Computed values

Task: estimate the PET-OMat-S (machine-learned potential) result for neutral Sc on the Ti site (Sc_Ti) in ScCoTiSi2 (space group No. 12) (30-atom simulation cell, with respect to the elemental phases).
Answer: defect formation enthalpy ΔH_f -0.1 eV

Task: estimate the hybrid DFT (HSE06) result for the neutral Pt vacancy (V_Pt) in BaPtZn (space group No. 194) (36-atom simulation cell, with respect to the elemental phases) (remark: doubtful: it includes the strain energy of another functional's geometry).
Answer: defect formation enthalpy ΔH_f 1.9 eV

Q: What does r²SCAN+D3(BJ)-ATM give for the neutral O vacancy (V_O) (next to 3 Mg and 1 Sn) in Mg3ZnSn2O8 (space group No. 44) (28-atom simulation cell, with respect to the elemental phases)?
A: The defect formation enthalpy ΔH_f is 5.2 eV.

Q: What does SevenNet-l3i5 (machine-learned potential) give for a neutral Ge vacancy (site 2 of 2) in Y8Ge5S (space group I-4) (28-atom cell, from the pure elements)?
A: The defect formation enthalpy ΔH_f is 2.5 eV.